First-principles data

Ga-Sb bond breaking by HCl(aq) in GaSb modeled as a Ga(OH)2(H2O)-SbH2 cluster (3 additional explicit water molecules, 1 M preassociated etchant, incoming ligand binds to the metal first) was studied in ωB97M-V/SMD//B3LYP-D4 (remark: this method missed its lab check; includes the metal's uptake of water; the metal may hold too few waters), where its electronic energy of the product complex relative to the separated reactants equals -81.3 kJ/mol.
Ta lattice sites left vacant at random in Al3Ta (space group I4/mmm) (DO22 structure, 6.2 defects/100 lattice sites = 25% of Ta positions) was studied in DFT-PBEsol, where its typical distance from Ta to the nearest Ta equals 3.79 Å, its typical distance from Ta to the nearest Al equals 2.70 Å and its typical distance from Al to the nearest Al equals 2.68 Å.
Within rev-vdW-DF2, the reaction HCl* + O* → OH* + Cl* on Mo(110) (remark: this method missed its lab check; no saddle, as the path falls straight to the products; the top lies below the separated reactants or products) is found to have an energy of the proposed path's top above the separately adsorbed reactants of -0.05 eV.
Within scalar-relativistic r2SCAN, a free pair of neutral chlorine and scandium atoms (Φ = V/VC, with VC the bare-nucleus Coulomb repulsion, lowest electronic state found) (remark: not checked against measurements) is found to have a screening function (1.6 Å apart) of 0.000878, a screening function (1.8 Å apart) of -0.000732 and a screening function (2 Å apart) of -0.00164.
RuOF3 adsorbed on Ru(0001) was studied in RPBE//rev-vdW-DF2 (remark: the same calculation in rev-vdW-DF2 missed its lab check), where its adsorption energy (negative if bound) equals -3.10 eV and its formation energy (against Ru(s), HF(g), H2O(g) and H2(g)) equals 1.10 eV.
Within RPBE + dilute-defect thermodynamics, Al_i in Al3Zr (space group Pm-3m) (interstitial void site, not a split interstitial, lowest-energy configuration found) (remark: not checked against measurements) is found to have an effective (Arrhenius) formation energy at 300 °C (stoichiometric crystal) of 3.31 eV, an effective (Arrhenius) formation energy at 300 °C (0.2 at.% excess Al) of 3.12 eV and an effective (Arrhenius) formation energy at 300 °C (0.2 at.% excess Zr) of 3.50 eV.
A Zn atom (bonded to 3 O and 1 H; to 4 O without the defect; 1.73 Å from the defect) at an O vacancy holding one H (charge -1; as H on metal; the missing O was bonded to 1 In and 3 Zn; nearest metals Zn at 1.8 Å, Zn at 2.2 Å, In at 2.3 Å, Zn at 2.5 Å and Zn at 3.1 Å) in amorphous In-Zn mixed oxide with a molar In-to-Zn ratio of 1:5 was studied in LAK on r2SCAN geometries (remark: such values missed their lab check; a learned potential made the glass; it may ionize in a larger cell; metals trap two of the electrons, and in HSE06 such forms are almost never as stable as charge +1), where its quadrupole coupling C_Q of ⁶⁷Zn equals -20.8 MHz.
Within DFT (r2SCAN), LiPtGa2 (space group Fm-3m) (r2SCAN lattice parameters and atomic positions) is found to have a mean Fermi velocity of 12.0 ×10⁵ m/s.
Within rev-vdW-DF2, CHCO/Ir(211) is found to have a shortest bond from adsorbate C to surface Ir of 2.07 Å, a shortest bond from adsorbate O to surface Ir of 2.10 Å, a C-H bond length within the adsorbate of 1.10 Å, a C-C bond length within the adsorbate of 1.45 Å and a C-O bond length within the adsorbate of 1.29 Å.
Within rev-vdW-DF2, loss of one H atom from adsorbed CH3CH2CH2CH to the surface, forming CH3CH2CH2C* and H*, on Si-terminated CoSi2(111) (remark: this method missed its lab check) is found to have an activation barrier from the adsorbed reactant of 1.37 eV.
Within transition-state theory on rev-vdW-DF2//r2SCAN+rVV10, the reaction SnH3* → SnH* + H2(g) (elimination from an adsorbed fragment; the group's H leaves with one of its own H atoms) at the two atoms of one dimer (Ge-SnH3 and Ge-H) on otherwise H-covered Si(001)-2×1 (2.36 nm² cell) (remark: not checked against measurements; a higher saddle may lie on the way; the surface rearranged as it relaxed) is found to have a log10 of the rate constant of crossing the barrier in s⁻¹ (400 °C) of 4.4, a log10 of the rate constant of crossing the barrier in s⁻¹ (600 °C) of 6.3, a log10 of the rate constant of crossing the barrier in s⁻¹ (800 °C) of 7.5 and a log10 of the rate constant of crossing the barrier in s⁻¹ (1000 °C) of 8.4.
A Ga atom (bonded to 4 O; 3.11 Å from the defect) at interstitial H (charge -1; as H on metal; nearest metals Ga at 1.7 Å, In at 2.0 Å, Ga at 3.1 Å, Ga at 3.2 Å and Ga at 3.2 Å) in amorphous In-Ga oxide (In:Ga = 1:5) was studied in DFT (r2SCAN) (remark: such values missed their lab check; a learned potential made the glass; usually not the lowest form at this charge; includes a lasting rearrangement of the glass), where its quadrupole coupling C_Q of ⁷¹Ga equals 19.0 MHz and its field-gradient asymmetry η equals 0.58.
Cr on W's site beside O on Se's site in free-standing monolayer 2H-WSe2 was studied in hybrid DFT (HSE06) (remark: such sites, shapes and spins missed their lab check), where its distance from the Cr atom to its nearest neighbour, O (charge 0) equals 2.01 Å, its Bader charge of the Cr atom (charge 0) equals 1.19 e, its distance from the O atom to its nearest neighbour, Cr (charge 0) equals 2.01 Å, its Bader charge of the O atom (charge 0) equals -1.16 e, its distance from the Cr atom to its nearest neighbour, O (charge -1) equals 1.99 Å and its Bader charge of the Cr atom (charge -1) equals 1.21 e.
Within r2SCAN-D4//ωB97X-D3(BJ), the gas-phase dissociative ionization e⁻ + MeCH=NH → CH2CHNH + H⁺ + 2 e⁻ (parent molecule: ethanimine) is found to have a thermochemical threshold energy at 0 K of 17.25 eV.
An O atom (in C2HF3O2; bonded to H and C) of reacted CF3COOH (turned into C3H4F3O2 (with CH3 from the slab, on Si)) on α-cristobalite SiO2(101) slab terminated by 2.4 Me3SiO and 2.4 OH groups per nm² of surface (adsorption density 0.61 nm⁻²) was studied in PBEsol ΔSCF on r2SCAN+rVV10 geometries (remark: its lab check passed, but had no case like this; one of several forms of this termination; other products may be lower), where its core-level O 1s binding energy (from the vacuum level of the adsorbate-free surface, calibrated to one measured line) equals 538.36 eV and its core-level O 1s binding-energy shift (relative to the substrate's own line) equals 1.14 eV.
Within HSE06 on r2SCAN geometries, a Zn atom (bonded to 4 O; 3.36 Å from the defect) at an O vacancy holding one H (charge -1; as H on metal; the missing O was bonded to 2 In and 1 Ga; nearest metals Ga at 1.9 Å, In at 2.0 Å, In at 2.2 Å, Zn at 3.3 Å and Zn at 3.4 Å) in low-density a-InGaZnO4 (ρ = 4.75 g/cm³) (remark: such values missed their lab check; a learned potential made the glass; the structure isn't a minimum in HSE06; metals trap two of the electrons, and in HSE06 such forms are almost never as stable as charge +1) is found to have a quadrupole coupling C_Q of ⁶⁷Zn of 20.9 MHz.
Within ωB97M-V//PBE0-D3(BJ), the gas-phase reaction Y(OEt)3 + H2O → Y(OH)(OEt)2 + EtOH (remark: not checked against measurements) is found to have a reaction enthalpy at 298 K of 4.4 kJ/mol, a Gibbs energy of reaction at 298 K and 1 bar of -2 kJ/mol, a Gibbs energy of reaction at 500 K and 1 bar of -8 kJ/mol and a Gibbs energy of reaction at 700 K and 1 bar of -14 kJ/mol.
the aqueous cleavage of the Si-O bond of Si(OH)2(O⁻)-OSiH3 (a cluster model of SiO2 in an alkali) by acid hydrolysis with H3O⁺ (associative pathway, 3 additional explicit waters, etchant concentration 1 mol/L) was studied in ωB97M-V/C-PCM//B3LYP-D4 (remark: this method missed its lab check; in ωB97M-V/SMD it lies below a neighboring minimum, so is no barrier from that side), where its Gibbs energy of the second transition state relative to the separated reactants (2 H transfers, 25 °C) equals -20.4 kJ/mol and its Gibbs energy of the third transition state relative to the separated reactants (Si-O breaks and H transfer, 25 °C) equals -25.4 kJ/mol.
Within HSE06+rVV10 on r2SCAN+rVV10 geometries, single Bi adatom on a free-standing h-BN monolayer containing a single N vacancy (remark: the same calculation in r2SCAN+rVV10 missed its lab check) is found to have a binding energy (at its deepest site, against the free atom, positive if bound) of 3.68 eV, an energy relative to the free atom (at the transition state for passing through) of 4.04 eV, an energy relative to an adatom on the pristine sheet (at its deepest site) of -3.49 eV and an energy relative to an adatom on the pristine sheet (at the transition state for passing through) of 4.23 eV.
Within DFT (r2SCAN), an In atom (bonded to 5 O; to 6 O without the defect; 2.27 Å from the defect) at an O vacancy (charge +2; the missing O was bonded to 2 In and 2 Zn; nearest metals Zn at 1.9 Å, In at 2.2 Å, In at 2.3 Å, Zn at 2.5 Å and In at 3.6 Å) in a-In–Ga–Zn–O with cation ratio In:Ga:Zn = 3:1:2 (remark: such values missed their lab check, which had only other elements; a learned potential made the glass) is found to have a quadrupole coupling C_Q of ¹¹⁵In of 165 MHz and a field-gradient asymmetry η of 0.82.
W (space group Im-3m) (in shear on (112) along [-1-11], other stresses relaxed) was studied in DFT (r2SCAN), where its shortest W-W distance (among the unstrained crystal's neighbours, at the highest stress) equals 2.66 Å and its longest W-W distance (among the unstrained crystal's neighbours, at the highest stress) equals 3.46 Å.
Within r2SCAN-D4//ωB97X-D3(BJ), the gas-phase ligand substitution of the iridium acetylacetonate complex Ir(acac)(CO)2 with SiH2I2 yielding IrI(CO)2 and SiH2IOC(CH3)(CHC(CH3)(O)) (acac: acetylacetonate) (remark: not checked against measurements) is found to have a transition-state enthalpy at 298 K (relative to the separated reactants, singlet path, step 2 of 2) of 68.3 kJ/mol.
Within DFT (r2SCAN), an O atom (bonded to 1 In and 3 Zn; 2.72 Å from the defect) at an O vacancy holding two H (charge 0; as two H on metals; the missing O was bonded to 1 In and 3 Zn; nearest metals Zn at 1.9 Å, Zn at 1.9 Å, In at 2.1 Å, Zn at 2.2 Å and In at 3.6 Å) in a-In–Ga–Zn–O with cation ratio In:Ga:Zn = 5:1:6 (remark: such values missed their lab check; a learned potential made the glass) is found to have a quadrupole coupling C_Q of ¹⁷O of -3.60 MHz and a field-gradient asymmetry η of 0.86.
Within DFT (r2SCAN), Bi substituting for N at the I2 intrinsic stacking fault on (0001) in AlN (space group P63mc) (in the q = 0 charge state) (remark: not checked against measurements) is found to have a segregation energy (on the site nearest the fault plane, negative if bound) of -0.434 eV and a change in the fault energy per 1% of sites (estimated for a dilute random solution) of 3.1 mJ/m².
Within RPBE//r2SCAN+rVV10, the reaction Al* + 3 F* + 3 Si(CH3)3(OCH3)(g) → Al vacancy + Al(OCH3)3(g) + 3 SiF(CH3)3(g) at a top Al atom (originally bonded to 2 O and 2 F) on amorphous Al2O3 with 7.2×10¹⁴ F atoms/cm² (lateral cell area of 1.11 nm²) (remark: r2SCAN+rVV10 missed its lab check on which materials etch; one patch of a glass that a learned potential made; the surface is metastable, as it has a lower form) is found to have an overall reaction energy per atom removed of 1.57 eV.
antipolar HfO2, orthorhombic, SG 61 (Pbca) (epitaxially strained to the (011) plane of the polar phase at +2% biaxial strain, in its own lowest-energy orientation) was studied in r2SCAN+rVV10 (remark: not checked against measurements), where its calculated band gap equals 4.78 eV.
Within rev-vdW-DF2, one Zn atom filling a monovacancy 4.3 Å beneath the Rh(111) surface is found to have a height of Zn above the clean surface's top atoms of -4.35 Å, a displacement of Zn from the lattice site of 0.01 Å, a distance from Zn to the nearest Rh of 2.69 Å, a Bader charge of Zn of 0.45 e and a largest displacement of a host atom of 0.03 Å.
Within optB88-vdW//rev-vdW-DF2, the reaction IrCl(CO)3(g) + SiHCl3(g) + 3/2 H2(g) → IrSi(s) + 3 CO(g) + 4 HCl(g) (remark: this method missed its lab check, putting depositions too far uphill) is found to have an electronic reaction energy of 3.07 eV, a reaction free energy with each gas at 1 bar (200 °C) of 0.61 eV, a reaction free energy with each gas at 1 bar (300 °C) of 0.14 eV and a reaction free energy with each gas at 1 bar (400 °C) of -0.33 eV.
a free-standing (-101) film of 8 cation layers cut from monoclinic (P21/c) ZrO2 (with 4 H2O taken up on each face per 35 Å² cell) was studied in r2SCAN+rVV10 (remark: this method missed its lab check), where its surface energy (mean of both faces, relative to the crystal and free H2O at 0 K) equals -0.60 J/m2 and its energy change from the bare film (per H2O taken up, negative if favorable) equals -1.242 eV.
Within r2SCAN with HSE06 band edges, P_O in HfZrO4 (space group P-1) (at the 2i position of the ordered alloy, a site surrounded by 1 Hf, 2 Zr and 1 O atoms at 2.20 Å on average) (remark: a further charge may be stable; this method missed its lab check) is found to have a highest stable charge of 5 e and a lowest stable charge of -1 e.
An In atom (with a share of the trapped electrons; neighbours O at 2.07, 2.12, 2.15 and 2.21 Å; nearest metal Zn at 2.84 Å; 2.03 Å from the defect) at an O vacancy (charge 0; the missing O was bonded to 2 In and 2 Zn; nearest metals Zn at 1.6 Å, In at 2.0 Å, Zn at 2.2 Å, In at 2.6 Å and Zn at 2.7 Å) in amorphous In-Zn mixed oxide with a molar In-to-Zn ratio of 1:3 was studied in LAK ΔSCF on r2SCAN geometries (remark: not checked against measurements; a learned potential made the glass; it may ionize in a larger cell), where its core-level In 3d binding-energy shift (relative to its element's mean in the defect-free film) equals -0.40 eV.
the gas-phase dissociative electron attachment e⁻ + GeMe3F → GeMe3 + F⁻ was studied in B2GP-PLYP-D3(BJ)//ωB97X-D3(BJ) (remark: not checked against measurements), where its thermochemical threshold energy at 0 K equals 2.41 eV.